cubic ZnS
functional: DFT (r2SCAN)
reciprocal of the direction-averaged inverse hole effective mass: 0.399 m_0
experiment: hole mass 0.59 m_e (zincblende, 300 K)

wurtzite AlN [No. 186], ε_biax = -1% in the (0001) plane
functional: WC
reciprocal of the direction-averaged inverse hole effective mass: 0.769 m_0

trigonal B2NP [No. 156], ε_biax = -0.75% in the (0001) plane
functional: GFN1-xTB (tight binding)
reciprocal of the direction-averaged inverse hole effective mass: 0.367 m_0
strain energy per atom: 1.610 meV atom⁻¹
mean in-plane stress (negative in compression): -3.904 GPa

cubic LiF [No. 225]
functional: DFT (PBE)
remark: doubtful
reciprocal of the direction-averaged inverse hole effective mass: 2.376 m_0